Computed values

The band of the Si-O stretch of OH bonded to Hf and Si (one mode per cell) at the reacting site after the step Hf-O-H* + TiCl4 → Hf-O-TiCl3* + HCl (earlier: HfCl4 binds at O-H and loses Cl as HCl, then H2O replaces the grafted group's Cl with OH, releasing HCl (three times)) on α-cristobalite SiO2(101) with 4.9 single silanols per nm² (1.6 nm² cell) was studied in rev-vdW-DF2 (remark: not checked against measurements; the product may have lower forms; less sure, as it couples to atoms that were held), where its integrated IR absorption intensity per cell, polarised along the surface normal equals 0.2 km/mol.